Simulation summary

- tetragonal (P42/nmc) ZrO2:Tb with Tb at a cation-site fraction of 6.25% and compensating V_O at an O-site fraction of 1.56%, no applied stress, one SQS realization with cell contents Zr30Tb2O63: r2SCAN (remark: not checked against measurements; 4f levels left out) theoretical band gap (counting any defect levels) 4.54 eV
- an antiparallel bilayer of MoSe2 in AbA CbC stacking, sites lettered from the bottom, anions in capitals: HSE06 on r2SCAN+rVV10 geometries (remark: not checked against measurements) theoretical band gap 1.81 eV
- zinc blende Al0.83Sc0.17N with Lu on 8.33% of the cation sites, stress-free, one quasi-random Al36Sc8Lu4N48 cell: HSE06 on r2SCAN+rVV10 geometries (remark: this method missed its lab check) theoretical band gap (counting any defect levels) 4.13 eV
- perovskite LaAlO3, (001) film at +3% biaxial strain, space group Imma: HSE06 on r2SCAN+rVV10 geometries (remark: not checked against measurements) theoretical band gap 4.80 eV